Calculated properties

gaseous Ga(SiH3)3, name: tris(silyl)gallium; binary-encounter-Bethe (BEB) theory on G0W0 levels//ωB97X-D3(BJ) (remark: not checked against measurements); electron-impact TICS at 70 eV 17.8 Å²; electron-impact TICS at 100 eV 16.5 Å²; electron-impact TICS at 200 eV 12.3 Å²; electron-impact TICS at 500 eV 7.02 Å²; electron-impact TICS at 1000 eV 4.26 Å²
gaseous BMe3(thf), name: trimethyl(tetrahydrofuran)boron; binary-encounter-Bethe (BEB) theory on G0W0 levels//ωB97X-D3(BJ) (remark: not checked against measurements); electron-impact TICS at 70 eV 24.9 Å²; electron-impact TICS at 100 eV 24.2 Å²; electron-impact TICS at 200 eV 19.1 Å²; electron-impact TICS at 500 eV 11.2 Å²; electron-impact TICS at 1000 eV 6.75 Å²